Simulation summary

When a gain peak (mostly the symmetric C-H stretch of CH3 bonded to N) in the infrared difference spectrum (after less before, reacting groups only, field normal to the surface, 20 cm-1 line width) of the step N-H* + Hf(NEtMe)4 → N-Hf(NEtMe)3* + HNEtMe on Si(100)-(2×1), with one NH2 and one H on each dimer, and every NH2 on the same side of the row (1.2 nm² cell) is calculated with r²SCAN+rVV10 (remark: the product may have lower forms), the harmonic frequency ω is 2923 cm⁻¹. We ran LAK with a full core hole on r²SCAN geometries on an O atom (neighbours Ga at 1.85 Å (which has 4 O), Ga at 1.86 Å (4 O), Zn at 2.03 Å (4 O); 3.43 Å from the defect) at an O vacancy (charge 0; the missing O was bonded to 1 In, 1 Ga and 1 Zn; nearest metals In at 1.3 Å, Ga at 1.7 Å, Zn at 3.2 Å, In at 3.4 Å and Zn at 3.5 Å) in amorphous In-Ga-Zn oxide (In:Ga:Zn = 1:2:1) (1 eV broadening, energy scale calibrated to ZnO's measured peak) (remark: such values missed their lab check; a learned potential made the glass; includes a lasting rearrangement of the glass) and found that its O K-edge absorption onset at a cross section of 0.25 Mb is 532.42 eV, its intensity-weighted mean energy of the O K-edge absorption (528–548 eV) is 538.57 eV, its O K-edge NEXAFS peak position (1st of 2) is 534.0 eV and its energy of the 2nd of 2 peaks in the O K-edge XANES is 538.4 eV. We ran rev-vdW-DF2 on CH3CH2CH2C* → CH3CH2CHC* + H* on the Mo/Si-terminated (110) surface of tetragonal MoSi2 (remark: not checked against measurements) and found that its reaction energy with each species adsorbed separately is 0.42 eV. We ran HSE06 on an interstitial titanium atom (Ti_{i}) in Ge (at the measured lattice, charge +1, spin 3/2, about Td symmetry, nucleus: Ge with 4 Ge at 2.44 to 2.45 Å, 4.71 Å from the atom with the most spin, mean of 12 alike) (remark: the isotropic part lacks core polarization) and found that its principal HFCC A(⁷³Ge), smallest in magnitude is -0.35 MHz, its ⁷³Ge hyperfine principal value A_2 (ordered by magnitude) is -0.43 MHz and its ⁷³Ge A-tensor eigenvalue of largest magnitude is -0.50 MHz.